Simulation summary

Ag2 Cl6 Li1 Sc1 [Fm-3m, cubic], at 6 GPa | PBE | conduction-band effective mass 0.33 m_e
Li3 P1 S4 [I-42m, tetragonal], at 5 GPa | r2SCAN | conduction-band effective mass 0.54 m_e
3R-MoSSe [R3m] | GLLB-SC | conduction-band effective mass 0.57 m_e
CdZnSnO4 [Pmc21], at 4 GPa | PW91 | conduction-band effective mass 0.15 m_e
La3 Nb1 O7 [Cmcm, orthorhombic], -4.5% [100] uniaxial strain | PBE (remark: doubtful) | conduction-band effective mass 1.28 m_e
Al3 Ga3 In2 N8 [Pm, monoclinic], -3% biaxial strain parallel to (001), zero out-of-plane strain | mBJ | conduction-band effective mass 0.32 m_e
CuPt-type InGaP2, +3% biaxial strain parallel to (0001), zero out-of-plane strain | GLLB-SC | conduction-band effective mass 0.10 m_e [experiment: InGaP2 (partially ordered, R3m): electron mass 0.08 m_e (film, from linear shift of interface free-electron to acceptor line in GaAs/InGaP2 heterostructure, magneto-photoluminescence)]
Ag3 O2 Rb1 [P-3m1, trigonal] | PBE+D3 | conduction-band effective mass 1.48 m_e
Mo1 O6 W1 [P6/mmm, hexagonal] | LDA (remark: doubtful: the gap is so narrow that the bands may be inverted) | conduction-band effective mass 0.22 m_e
Ga2 S1 Se1 [P3m1, trigonal], +3% strain along [1-100], no Poisson relaxation | PBE+D3(BJ) | conduction-band effective mass 0.16 m_e
N8 Si3 Zr3 [R-3m, rhombohedral], +1.5% [11-20] uniaxial strain | PBEsol | conduction-band effective mass 0.49 m_e
YIn2AlO6 [R3], +1.6% uniaxial strain along [0001], other dimensions held | AM05 | conduction-band effective mass 0.30 m_e